Calculated properties

| crystal | space group | system | method | mean distance to the nearest neighbour [Å] | distance between the film's outermost nuclei [Å] | shortest distance between two atoms [Å] |
|---|---|---|---|---|---|---|
| Fe2GaMn (010) | #71 | d_slab = 4.0 Å | GGA-PBEsol | 2.377 | 2.616 | 2.273 |
| Al6NiRh3 (11-20) | #156 | d_slab = 4.1 Å | r2SCAN meta-GGA | 2.451 | 2.130 | 2.404 |
| Ca4Rh2Zn3 | C2/m | (100) surface, 14.5 Å film | r2SCAN meta-GGA | 2.688 | 13.71 | 2.546 |
| Co2NiTa (0001) | #166 | d_slab = 18.5 Å | GGA-PBEsol | 2.477 | 16.47 | 2.420 |